Calculated properties

At the r²SCAN+rVV10 level, a P-3m1 hexagonal La2O3 (0001) film, free-standing, 6 cation layers (2×2 surface cell of 53 Å² with 1 Sc on La sites in the second cation layer from the surface, unterminated, Miller indices referred to a 3.9 × 3.9 × 6.1 Å cell) (remark: this method missed its lab check) shows a segregation energy from the film center, negative if favorable of -0.125 eV per Sc.